First-principles data

At the HSE06 level, an O vacancy near the interface of amorphous Al2O3 on amorphous SiO2 (4.4 Å into the amorphous Al2O3 from interface 1, at a site bonded to 3 Al) (remark: one site in one model; the glass itself may hold the carrier; this method missed its lab check) shows a trap energy ET − EV for the 0/-2 transition, with respect to the a-Al2O3 valence band of 5.33 eV, a depth of the (0/-2) defect level below the conduction band edge of amorphous Al2O3 of 0.10 eV, a trap energy ET − EV for the 0/-2 transition, with respect to the a-SiO2 valence band of 5.85 eV and a depth of the (0/-2) defect level below the conduction band edge of amorphous SiO2 of 1.62 eV.

According to RPBE//rev-vdW-DF2, the reaction Ru(C6H6)(chd)* → Ru(C6H6)* + chd* on Ru(0001) precovered with 1.3 chd per nm² (1.59 nm² cell, chd: 1,3-cyclohexadiene) (remark: the search may have missed a lower arrangement of the layer; only an estimate, as no saddle converged) has an energy of the activated complex relative to the reactant in the gas phase of 4.43 eV.

At the HSE06 level, a F_O center in sinoite (disilicon dinitride oxide) (in its lowest form at each charge) (remark: not checked against measurements) shows a thermodynamic transition level ε(+1/-1) relative to the valence band maximum at a hydrostatic volumetric strain of -1.5% of 3.862 eV, a thermodynamic transition level ε(+1/-1) relative to the valence band maximum at a hydrostatic volumetric strain of +1.5% of 3.901 eV, a thermodynamic transition level ε(+1/-1) relative to the valence band maximum under -2% biaxial strain in the (001) plane of 3.840 eV, a thermodynamic transition level ε(+1/-1) relative to the valence band maximum under +2% biaxial strain in the (001) plane of 4.002 eV, a defect level E(+1/-1) − Ev, uniaxially stressed along [100] to -1% strain of 3.856 eV and a defect level E(+1/-1) − Ev, uniaxially stressed along [100] to +1% strain of 3.890 eV.

At the ωB97M-V//ωB97X-D3(BJ) level, gaseous AlEt3 (name: triethylaluminium) shows an ionisation energy (vertical) of 9.01 eV and an AIE of 8.20 eV.

According to r2SCAN+rVV10, Cu adatom on a free-standing 1T-HfS2 monolayer containing a single top-layer S vacancy (where it lands from below) (remark: this method missed its lab check) has a h above the central plane of the sheet of -1.59 Å.

At the r2SCAN on r2SCAN+rVV10 geometries level, a Br atom (bonded to 3 Ir of the surface) of adsorbed atomic Br on bare Ir(111) (coverage 0.98 per nm²) shows a Bader charge on Br in the ground state of -0.20 e, a QTAIM charge of Br in the presence of the core hole, including the hole's charge of 0.10 e and an adsorbate Bader electron gain in the core-hole state (overstates charge transfer) of 0.70.

At the r2SCAN with HSE06 band edges level, a Rh_Zr center in ferroelectric orthorhombic zirconia (with the pure elements as reservoirs) (remark: not checked against measurements) shows a formation energy (EF = Eg/2) of 9.32 eV and a q minimizing the formation energy E_f(q) at EF = Eg/2 above the VBM of -1 e.

According to B3LYP-D4/C-PCM, the aqueous cleavage of the In-Sb bond of InCl2(H2O)-SbH2 (a cluster model of InSb) by HBr (3 further explicit waters, etchant at 1 mol/L, its parts already together, a path on which the metal first binds the new group) (remark: this method missed its lab check; the metal has fewer neighbors than in many solids, so may react far more easily than its film; the metal may hold too few waters; ωB97M-V's barriers on metals are below measured ones) has a ΔG at 25 °C from the lower to the upper of the two points defining the ωB97M-V barrier of 80.5 kJ/mol.

At the rev-vdW-DF2 with HSE06 band edges level, a C_O center in rhombohedral barium titanate (with the pure elements as reservoirs) (remark: an unsure finite-size correction; not checked against measurements) shows a formation energy (EF = Eg/2) of 5.11 eV and a q minimizing the formation energy E_f(q) at EF = Eg/2 above the VBM of 6 e.

According to transition-state theory on rev-vdW-DF2//r2SCAN+rVV10, the reaction Hf(NMe2)4 → C8H23HfN4* + H* (by C-H scission; Hf(NMe2)4 = tetrakis(dimethylamido)hafnium) at a full inhibitor layer of methanesulfonic acid (bound by MeSO3H → CH3SO3* + ½ H2; 6.1 per nm²), less one molecule per cell, on clean W(110) surface (1.48 nm² cell, gas at 10 Pa) (remark: not checked against measurements; a lower path may exist; a product has no bond to the surface, and might desorb; an unconfirmed saddle; the inhibitors move aside, over an unknown barrier; with estimated vibrations) has a log10 of the reverse rate constant in s⁻¹ at 250 °C of 0.5.

At the B3LYP-D4/C-PCM level, the second transition state in the aqueous cleavage of the Ge-O bond of Ge(OH)F2-OGe(OH)3 (a cluster model of GeO2) by OH⁻ (3 further explicit waters, etchant at 1 mol/L, associative path; at this point: H transfer) shows an internuclear distance of the scissile Ge–O bond to the leaving group of 1.787 Å and an absolute value of the imaginary frequency of 728 cm^-1.

At the RPBE//r2SCAN+rVV10 level, the reaction HF(g) → HF(surface, split or whole) on initially clean Ge(100)-p(2×2) with buckled dimers after adsorption of 6.3 HF molecules per nm² (1.28 nm² cell) (remark: r2SCAN+rVV10 missed its lab check on metals; a rebuilt layer, which a real surface needn't reach) shows a mean energy change of the reaction on going from zero to this coverage of -0.64 eV and an average reaction energy from 4.7 per nm² to this coverage of -0.43 eV.